DFT results

Be on Si's site next to vanadium (V, which isn't a vacancy) on Si's site in 4H-SiC (P63mc) (4H polytype, charge -2, spin 1/2, on the hexagonal site of Si and the quasi-cubic site of Si, about Cs symmetry, nucleus: Si with 4 C at 1.87 to 1.91 Å, 3.21 Å from the atom with the most spin, mean of 2 alike) was studied in r²SCAN on HSE06 geometries (remark: the isotropic part lacks core polarization), where its isotropic ²⁹Si hyperfine parameter A_iso equals -30.2 MHz and its b(²⁹Si) (A∥ = a + 2b) equals -1.51 MHz.